formula  theory  remark  electron barrier [eV]  hole barrier [eV]
NiAl/GaSb(001) interface  r2SCAN with HSE06 band edges  this method failed a lab check: a barrier's change between two contacts on one III–V crystal; this method failed a lab check: a barrier's change between two nitrides or other such compounds on Si or Ge  0.392  0.145